Computed values

crystal & space group & method & remark & enthalpy of mixing ΔH_mix from the I4/mmm end members Cs2K2OI2 and Cs2Na2OI2 [meV per atom] \\
\hline
Cs2KNaOI2 & Immm, orthorhombic & PBEsol & doubtful: the cell and its end members may not have kept one structure & -2.136 \\